Computed values

* Hf$_{0.5}$Zr$_{0.5}$O$_2$ with the monoclinic P21/c structure, Sr acceptors on 9.38% of the cation sublattice, O-site vacancies (4.69%) providing charge compensation, zero stress, one Zr$_{15}$Hf$_{14}$Sr$_3$O$_{61}$ special quasirandom structure (SQS): DFT-LDA (remark: not checked against measurements) mean optical dielectric constant 4.96
* polar orthorhombic (Pca21) Hf0.5Zr0.5O2 with Fe on 12.5% of the cation sites and compensating vacancies on 3.12% of the O sites, stress-free, one quasi-random Hf14Zr14Fe4O62 cell: DFT (PBEsol) (remark: not checked against measurements) mean optical dielectric constant 5.60
* t-HfO$_2$:Tm (P42/nmc) with 12.5% Tm on the cation sublattice and 3.12% charge-compensating V_O on the O sublattice, zero stress, one Hf$_{28}$Tm$_4$O$_{62}$ special quasirandom structure (SQS): HSE06 hybrid DFT (remark: not checked against measurements; the tetragonal cell is distorted, and is tetragonal only on average; the cell is held, and may deform if free; nearer to cubic than to tetragonal) mean optical dielectric constant 4.35
* monoclinic HfO$_2$, space group P21/c, with Gd on 3.12% and Ta on 3.12% of cation sites, zero stress, one Hf$_{30}$GdTaO$_{64}$ special quasirandom structure (SQS): r²SCAN+rVV10 (remark: not checked against measurements) mean optical dielectric constant 4.61
* monoclinic (P21/c) Hf0.5Zr0.5O2 with S on 3.12% of the anion sites, zero stress, one Hf$_{16}$Zr$_{16}$O$_{62}$S$_2$ special quasirandom structure (SQS): HSE06 hybrid DFT (remark: not checked against measurements) mean optical dielectric constant 4.61
* Al+Ta co-substituted HfO$_2$ with the tetragonal P42/nmc structure (cation-site fractions: 3.12% Al, 3.12% Ta), zero stress, one Hf$_{30}$AlTaO$_{64}$ special quasirandom structure (SQS): r²SCAN+rVV10 (remark: not checked against measurements; the tetragonal cell is distorted, and is tetragonal only on average; the cell is held, and may deform if free) mean optical dielectric constant 4.71
* tetragonal (P42/nmc) Hf0.5Zr0.5O2 with Y on 6.25% of the cation sites, Ge on 3.12% of the cation sites and compensating vacancies on 1.56% of the O sites, stress-free, one quasi-random Zr15Hf14Y2GeO63 cell: HSE06 hybrid DFT (remark: not checked against measurements) mean optical dielectric constant 4.51
* Ce-alloyed polar Pca2₁ Hf$_{0.25}$Zr$_{0.75}$O$_2$ with Ce on 3.12% of cation sites, zero stress, one Zr$_{24}$Hf$_7$CeO$_{64}$ special quasirandom structure (SQS): DFT-LDA (remark: not checked against measurements) mean optical dielectric constant 5.51
* tetragonal (P42/nmc) HfO2, clamped to the polar phase's (101) plane at -1% biaxial strain, in its own lowest orientation: r²SCAN+rVV10 (remark: not checked against measurements) mean optical dielectric constant 4.77
* tetragonal (P42/nmc) Hf0.5Zr0.5O2 with Y on 6.25% of the cation sites and compensating vacancies on 1.56% of the O sites, clamped to the polar phase's (001) plane at -1% biaxial strain, in its own lowest orientation, one quasi-random Hf15Zr15Y2O63 cell: r2SCAN meta-GGA (remark: not checked against measurements) mean optical dielectric constant 4.84
* t-Hf$_{0.5}$Zr$_{0.5}$O$_2$:La (P42/nmc) with 12.5% La on the cation sublattice and 3.12% charge-compensating V_O on the O sublattice, Hf$_{14}$Zr$_{14}$La$_4$O$_{62}$ SQS supercell, one configuration, matched to the polar phase's (111) plane at -2% biaxial strain, own lowest-energy orientation: r²SCAN+rVV10 (remark: not checked against measurements; the tetragonal cell is distorted, and is tetragonal only on average) mean optical dielectric constant 4.84
* monoclinic Hf$_{0.5}$Zr$_{0.5}$O$_2$, space group P21/c, with Y on 12.5% and Ta on 12.5% of cation sites, zero stress, one Hf$_{12}$Zr$_{12}$Y$_4$Ta$_4$O$_{64}$ special quasirandom structure (SQS): HSE06 hybrid DFT (remark: not checked against measurements) mean optical dielectric constant 4.39
* HfO$_2$ with the monoclinic P21/c structure, Co acceptors on 9.38% of the cation sublattice, O-site vacancies (4.69%) providing charge compensation, zero stress, one Hf$_{29}$Co$_3$O$_{61}$ special quasirandom structure (SQS): r²SCAN+rVV10 (remark: not checked against measurements) mean optical dielectric constant 4.54
* praseodymium-doped ZrO$_2$ in the polar Pca2_1 phase, Pr on 6.25% of cation sites with compensating V_O on 1.56% of O sites, zero stress, one Zr$_{30}$Pr$_2$O$_{63}$ special quasirandom structure (SQS): HSE06 hybrid DFT (remark: not checked against measurements) mean optical dielectric constant 4.63
* Hf$_{0.5}$Zr$_{0.5}$O$_2$ with the monoclinic P21/c structure, Dy acceptors on 6.25% of the cation sublattice, O-site vacancies (1.56%) providing charge compensation, zero stress, one Hf$_{15}$Zr$_{15}$Dy$_2$O$_{63}$ special quasirandom structure (SQS): r2SCAN meta-GGA (remark: not checked against measurements) mean optical dielectric constant 4.62
* P42/nmc HfO$_2$ containing 3.12 cation% Gd, 3.12 cation% Sc and compensating vacancies on 1.56% of O sites, zero stress, one Hf$_{30}$GdScO$_{63}$ special quasirandom structure (SQS): HSE06 hybrid DFT (remark: not checked against measurements; the tetragonal cell is distorted, and is tetragonal only on average) mean optical dielectric constant 4.36
* HfO$_2$ in the tetragonal P42/nmc structure with La replacing 6.25% of the cations and F replacing 3.12% of the anions, zero stress, one Hf$_{30}$La$_2$O$_{62}$F$_2$ special quasirandom structure (SQS): DFT (PBEsol) (remark: not checked against measurements; the tetragonal cell is distorted, and is tetragonal only on average) mean optical dielectric constant 5.01
* La+Ta co-substituted HfO$_2$ with the tetragonal P42/nmc structure (cation-site fractions: 6.25% La, 6.25% Ta), zero stress, one Hf$_{28}$La$_2$Ta$_2$O$_{64}$ special quasirandom structure (SQS): DFT-LDA (remark: not checked against measurements; the tetragonal cell is distorted, and is tetragonal only on average) mean optical dielectric constant 5.23
* tetragonal (P42/nmc) ZrO2 with La on 6.25% of the cation sites, Ga on 6.25% of the cation sites and compensating vacancies on 3.12% of the O sites, stress-free, one quasi-random Zr28La2Ga2O62 cell: r2SCAN meta-GGA (remark: not checked against measurements; the tetragonal cell is distorted, and is tetragonal only on average) mean optical dielectric constant 4.92
* La+Ta co-substituted Hf$_{0.5}$Zr$_{0.5}$O$_2$ with the tetragonal P42/nmc structure (cation-site fractions: 3.12% La, 3.12% Ta), zero stress, one Hf$_{15}$Zr$_{15}$LaTaO$_{64}$ special quasirandom structure (SQS): r²SCAN+rVV10 (remark: not checked against measurements) mean optical dielectric constant 4.94
* t-Hf$_{0.5}$Zr$_{0.5}$O$_2$:Pb (P42/nmc) with 9.38% Pb on the cation sublattice and 4.69% charge-compensating V_O on the O sublattice, zero stress, one Zr$_{15}$Hf$_{14}$Pb$_3$O$_{61}$ special quasirandom structure (SQS): r²SCAN+rVV10 (remark: not checked against measurements; the tetragonal cell is distorted, and is tetragonal only on average) mean optical dielectric constant 5.02
* ZrO$_2$ with the monoclinic P21/c structure, Pb acceptors on 9.38% of the cation sublattice, O-site vacancies (4.69%) providing charge compensation, zero stress, one Zr$_{29}$Pb$_3$O$_{61}$ special quasirandom structure (SQS): HSE06 hybrid DFT (remark: not checked against measurements) mean optical dielectric constant 4.68
* monoclinic (P21/c) ZrO2 with Be on 9.38% of the cation sites and compensating vacancies on 4.69% of the O sites, stress-free, one quasi-random Zr29Be3O61 cell: HSE06 hybrid DFT (remark: not checked against measurements) mean optical dielectric constant 4.27
* P42/nmc Hf$_{0.5}$Zr$_{0.5}$O$_2$ containing 3.12 cation% La, 3.12 cation% Al and compensating vacancies on 1.56% of O sites, zero stress, one Hf$_{15}$Zr$_{15}$LaAlO$_{63}$ special quasirandom structure (SQS): r²SCAN+rVV10 (remark: not checked against measurements; the tetragonal cell is distorted, and is tetragonal only on average; the cell is held, and may deform if free) mean optical dielectric constant 4.88